tetragonal Na2AgNbO4 (I-42m, tetragonal) by GAM → V/N 16.8 Å3/atom
trigonal InAlPAs (P3m1, trigonal) by r2SCAN → softest optical mode frequency at q = 0 (negative if unstable) 44.57 cm-1, ε_∞ (isotropic average) 8.885, static refractive index n(0) averaged over directions 2.981
BaAuIn3 (I4mm) by HSE06 → single-crystal elastic constant C33 79.31 GPa, single-crystal elastic constant C44 27.79 GPa, polycrystalline Poisson's ratio ν (Hill average) 0.287, longitudinal sound velocity v_l (polycrystalline) 3.196 km s⁻¹, transverse elastic wave velocity in the polycrystal 1.746 km s⁻¹, Debye temperature from elastic constants 191.0 K
hexagonal HfZrSi (P6_3/mmc, hexagonal) by HSE06 → average DOS within approximately ±0.2 eV of the Fermi level 0.162 states/eV per atom, G_Hill 77.37 GPa, VRH-averaged elastic modulus E 195.3 GPa, single-crystal elastic constant C11 243.4 GPa, single-crystal elastic constant C12 100.8 GPa, single-crystal elastic constant C13 75.96 GPa
EuNiGe3 (I4mm) by r2SCAN → softest optical mode frequency at q = 0 (negative if unstable) 95.37 cm-1
rhombohedral MgVCl6 (R-3, rhombohedral), on the lattice of MgCrCl6 by PBEsol (remark: without LO-TO splitting) → highest optical phonon frequency at Γ 339 cm-1
tetragonal GeSi4 (I-4m2, tetragonal), at 1.5 GPa by HSE06 → change in cell volume -1.544 %
cubic TiRhAs (F-43m, cubic), -1% uniaxial strain along [111] by SCAN+rVV10 → E_strain 0.884 meV/atom, σ_uniaxial (tensile > 0) -2.018 GPa
monoclinic SnSi2 (C2/m, monoclinic) by GFN1-xTB (tight binding) → V/N 24.9 Å3/atom
Au2CdZn3AlGaS8 (P1) by PBEsol (remark: without LO-TO splitting) → highest optical phonon frequency at Γ 433 cm-1
GaAl2N2Sb (I-4m2) by LDA → V/N 15.5 Å3/atom
tetragonal Mg2Rh2P (P4/mbm, tetragonal) by r2SCAN → D_calc 6.028 g/cm^3, mean distance to the closest neighbouring atom 2.421 Å, unit-cell edge length a 6.053 Å, lattice constant c 4.291 Å, avg. NN distance at the Rh site (2 neighbors) 2.278 Å
triclinic BaAu2SiTe3Se (P1, triclinic), +1.6% uniaxial strain along [100], other dimensions held by r2SCAN+SOC → calculated direct band gap 1.099 eV
Na2LaBiTe2S2 (P2/m) by PBEsol → Debye temperature from elastic constants 210.2 K
L12 CoPt3, +3% biaxial strain in the (001) plane by PET-OMat-S (machine-learned potential) → E_strain 18.61 meV/atom, average in-plane normal stress (+ tensile, − compressive) 6.449 GPa
Ti3IrRh2 (P4/mmm) by PET-OMat-S (machine-learned potential) → single-crystal elastic constant C44 60.79 GPa, polycrystalline Poisson's ratio ν (Hill average) 0.359, longitudinal sound velocity v_l (polycrystalline) 5.239 km s⁻¹, transverse elastic wave velocity in the polycrystal 2.457 km s⁻¹, Debye temperature from elastic constants 333.8 K